We ran r²SCAN on C_Si^0 (site 2 of 2) in MoTiSi2C4 (P3m1, #156) (32-site supercell) and found that its mean outward relaxation of the nearest neighbours around the defect is -0.200 Å and its maximum host-atom displacement Δr_max is 0.276 Å.
When Vac_Pd^0 (6-fold site) in AuPd8Sr3 (C2/m, #12) (36-site supercell) is calculated with r²SCAN, the mean outward relaxation of the nearest neighbours around the defect is -0.049 Å and the maximum host-atom displacement Δr_max is 0.203 Å.